α-Si3N4 in P31c, Ga on Si's site, site 6c at 0.09 0.83 0.29 by r2SCAN with HSE06 band edges (remark: further charges may be stable) => zero phonon line (electron capture at charge 0) 4.99 eV, relaxation energy (electron capture at charge 0) 0.75 eV, mean phonon energy (electron capture at charge 0) 89 meV, lower bound on the Huang Rhys factor (electron capture at charge 0) 8.4, classical barrier to nonradiative capture (electron capture at charge 0) 6.02 eV, emission peak if radiative (electron capture at charge 0) 4.24 eV
SrC in C2/m by r2SCAN+rVV10 => layer thickness between outermost nuclei 3.24 Å, layer spacing in the crystal 7.23 Å, shortest contact between layers 4.46 Å